Simulation summary

crystal & space group & method & abs. cross section per particle volume (small sphere in water, 400–700 nm) [μm²/μm³] & abs. cross section per particle volume (small sphere in water, 700–1350 nm) [μm²/μm³] \\
\hline
orthorhombic Sr-Mg-Ag compound SrMgAg & Pnma & r2SCAN & 33 & 4.2 \\
orthorhombic zirconium niobium boride ZrNbB$_{2}$ & Amm2 & r2SCAN & 13 & 4.7 \\
monoclinic scandium titanium arsenide Sc$_{5}$TiAs$_{6}$ & C2/m & r2SCAN & 13 & 5.8 \\
Ca5Sb3O & I4/mcm & r2SCAN+rVV10 & 6.4 & 2.9 \\
Nb4VB6 & Cmmm & r2SCAN & 13 & 5.1 \\
χ-Co$_{3}$W & - & r2SCAN & 6.5 & 2.3 \\
orthorhombic Tb-Zn compound TbZn$_{2}$ & Imma & r2SCAN & 24 & 6.0 \\
orthorhombic Ti$_{6}$C$_{4}$Sb & Cmcm & r2SCAN & 13 & 5.9 \\
orthorhombic scandium cobalt boride ScCo$_{2}$B$_{4}$ & Immm & r2SCAN & 14 & 5.1 \\
rhombohedral Zr$_{2}$CBi$_{2}$ & R$\bar{3}$m & r2SCAN+rVV10 & 15 & 4.7 \\
Ca2Pt5InAl2 & P4/mbm & r2SCAN & 26 & 3.7 \\
orthorhombic molybdenum phosphide Mo$_{3}$P$_{2}$ & Pnma & r2SCAN & 9.6 & 4.2 \\